Simulation summary

r²SCAN+rVV10 predicts that the reaction O-H* + Hf(NMe2)4 → O-Hf(NMe2)3* + HNMe2 (Hf(NMe2)4 = tetrakis(dimethylamido)hafnium) at a full inhibitor layer of 3-hexyne (bound by hexyne + H* → C6H11*; 2.8 per nm²), less one molecule per cell, on OH-covered wurtzite CoO(0001) (5.7 bridging OH/nm²) as a model for the native oxide on Co (1.40 nm² cell) has a Bader charge of the reacting O atom at the transition state of -1.25 e, a Bader charge of the reacting H atom at the transition state of 0.56 e, a Bader charge of the reacting Hf atom at the transition state of 2.52 e and a Bader charge of the reacting N atom at the transition state of -1.26 e.
r²SCAN+rVV10 gives the reaction O-[C3H9Si]* + MoCl5 → O-MoCl4* + [C3H9Si]Cl at a full inhibitor layer of (dimethylamino)trimethylsilane (bound by SiMe3(NMe2) + H* → SiC3H9* + C2H7N; 2.5 per nm²), less one molecule per cell, on OH-terminated α-cristobalite SiO2(101) (single silanols, 4.9 OH/nm²) (1.63 nm² cell) (remark: an unconfirmed saddle) a Bader charge of the reacting O atom at the transition state of -1.46 e, a Bader charge of the reacting Si atom at the transition state of 2.83 e, a Bader charge of the reacting Mo atom at the transition state of 2.20 e and a Bader charge of the reacting Cl atom at the transition state of -0.51 e.
r²SCAN+rVV10 gives the reaction C4H9S* + H* → BuSH at a full inhibitor layer of butanethiol (bound by BuSH + NH2* → C4H9S* + NH3; 3.8 per nm²) on amine-functionalized monoclinic HfO2(001) bearing 3.8 bridging NH2 and 3.8 bridging OH groups per square nanometer (1.06 nm² cell) (remark: the slab has a lower form) a Bader charge of the reacting O atom at the transition state of -1.27 e, a Bader charge of the reacting H atom at the transition state of 0.31 e and a Bader charge of the reacting S atom at the transition state of -0.42 e.
r²SCAN+rVV10 gives the reaction O-H* + Ru(EtCp)2 → O-Ru(EtCp)* + EtCpH (Ru(EtCp)2 = bis(ethylcyclopentadienyl)ruthenium) at a full inhibitor layer of aniline (bound by aniline + OH* → C6H6N* + H2O; 3.8 per nm²), less one molecule per cell, on disordered RuO2 on Ru(0001) with an OH density of 3.8 nm⁻² (ruthenium native-oxide model) (1.57 nm² cell) (remark: its electronic state is in doubt; one patch of a glass that a learned potential made) a Bader charge of the reacting O atom at the transition state of -0.93 e, a Bader charge of the reacting H atom at the transition state of 0.39 e, a Bader charge of the reacting Ru atom at the transition state of 0.85 e and a Bader charge of the reacting C atom at the transition state of -0.14 e.
r²SCAN+rVV10 gives the reaction O-H* + Ru(tmm)(CO)3 → O-Ru(CO)3(tmm·H)* (Ru(tmm)(CO)3 = tricarbonyl(trimethylenemethane)ruthenium) at a full inhibitor layer of (dimethylamino)trimethylsilane (bound by SiMe3(NMe2) + H* → SiC3H9* + C2H7N; 2.3 per nm²), less one molecule per cell, on hydroxylated rutile SnO2(110), with 4.7 terminal OH and 4.7 bridging OH per nm² (1.29 nm² cell) (remark: sensitive to the slab's thickness) a Bader charge of the reacting O atom at the transition state of -1.24 e, a Bader charge of the reacting H atom at the transition state of 0.29 e, a Bader charge of the reacting Ru atom at the transition state of 0.95 e and a Bader charge of the reacting C atom at the transition state of -0.23 e.
r²SCAN+rVV10 predicts that the reaction Ru(dmpd)* + H2 → RuH(dmpd)* + H* (with that H on an atom that held the fragment) on Cu2O(100) with 5.6 bridging OH per nm² (a model of copper's native oxide), carrying the product of O-H* + Ru(dmpd)2 → O-Ru(dmpd)* + Hdmpd (1.43 nm² cell) (remark: an unconfirmed saddle; the precursor's own reaction is doubtful; the reference surface relaxed to a lower form) has a Bader charge of the reacting O atom at the transition state of -1.08 e and a Bader charge of the reacting Ru atom at the transition state of 0.81 e.
r²SCAN+rVV10 predicts that the reaction MoCl5 → MoCl4* + Cl* at a full inhibitor layer of bis(dimethylamino)dimethylsilane (bound by SiMe2(NMe2)2 + H* → SiC4H12N* + C2H7N; 2.0 per nm²) on amorphous MoO3 with 4.1 OH per nm² (a model of molybdenum's native oxide) (1.46 nm² cell) (remark: an unconfirmed saddle; one patch of a glass that a learned potential made) has a Bader charge of the reacting O atom at the transition state of -0.97 e and a Bader charge of the reacting Cl atom at the transition state of -0.60 e.
r²SCAN+rVV10 gives the reaction O-H* + MoO2Cl2 → O-MoO2Cl* + HCl at a full inhibitor layer of (dimethylamino)dimethyl(3,3,3-trifluoropropyl)silane (bound by SiMe2(C2H4CF3)(NMe2) + H* → SiC5H10F3* + C2H7N; 1.8 per nm²), less one molecule per cell, on amorphous Al2O3 with 7.2 OH per nm² (1.11 nm² cell) (remark: one patch of a glass that a learned potential made; the slab has a lower form) a Bader charge of the reacting O atom at the transition state of -1.24 e, a Bader charge of the reacting H atom at the transition state of 0.50 e, a Bader charge of the reacting Mo atom at the transition state of 2.58 e and a Bader charge of the reacting Cl atom at the transition state of -0.55 e.
r²SCAN+rVV10 gives the reaction [C7H6O]* + Ru(tmm)(CO)3 → [C7H6O]Ru(tmm)(CO)2* + CO (Ru(tmm)(CO)3 = tricarbonyl(trimethylenemethane)ruthenium) at a full inhibitor layer of benzaldehyde (bound by benzaldehyde → benzaldehyde*; 2.2 per nm²) on bare TiN(100) (1.78 nm² cell) (remark: an unconfirmed saddle; other bonds change too) a Bader charge of the reacting O atom at the transition state of -1.17 e, a Bader charge of the reacting Ru atom at the transition state of 0.93 e and a Bader charge of the reacting C atom at the transition state of 1.12 e.
r²SCAN+rVV10 gives the reaction [C4H9O3P]H* + MoF6 → [C4H9O3P]MoF5* + HF at a full inhibitor layer of butylphosphonic acid (bound by BuPO3H2 → PC4H10O3* + ½ H2; 5.4 per nm²), less one molecule per cell, on bare W(110) slab (1.48 nm² cell) (remark: an unconfirmed saddle; the reference layer relaxed to a lower form) a Bader charge of the reacting O atom at the transition state of -1.49 e, a Bader charge of the reacting H atom at the transition state of 0.77 e, a Bader charge of the reacting Mo atom at the transition state of 2.31 e and a Bader charge of the reacting F atom at the transition state of -0.77 e.
r²SCAN+rVV10 gives the reaction C2F3O* + H2 → C2HF3O + H* at a full inhibitor layer of CF3COOH (bound by CF3COOH → C2OF3* + O* + ½ H2; 3.9 per nm²) on bare Mo(110) (1.54 nm² cell) a Bader charge of the reacting O atom at the transition state of -1.08 e and a Bader charge of the reacting C atom at the transition state of 0.06 e.
r²SCAN+rVV10 predicts that the reaction Ru(dmbd)(CO)3 → RuC9H10O3* (in which the surface's O-H bond parts; Ru(dmbd)(CO)3 = tricarbonyl(2,3-dimethylbutadiene)ruthenium) on wurtzite ZnO(0001) surface hydroxylated with 5.6 OH/nm² at bridging sites (1.08 nm² cell) (remark: the polar slab has an unscreened field) has a Bader charge of the reacting O atom at the transition state of -1.16 e, a Bader charge of the reacting H atom at the transition state of 0.59 e and a Bader charge of the reacting C atom at the transition state of 1.07 e.